Simulation summary

Formula	Space group	Case	Functional	Remark	Energy relative to the R-3m order [meV/atom]
intermetallic IrCo2AgAl4	C2/m	C2/m-ordered	DFT (r2SCAN)	doubtful: it includes the strain energy of another functional's geometry	-7.913